Simulation summary

Q: What does MACE-MPA-0 (machine-learned potential) give for the tetragonal CoLaGe3 (100) surface in I4mm, tetragonal (4.3 Å film)?
A: The γ_surf is 0.96 J m-2.